First-principles data

rVV10 run on C2H4S2 in Pna2_1, shear strain of +2.25% between the [010] and [100] directions finished: shear stress σs = 0.059 GPa
r2SCAN meta-GGA run on blue gold (AuIn2), shear strain of +5.4% between the [001] and [110] directions finished: shear stress σs = 1.482 GPa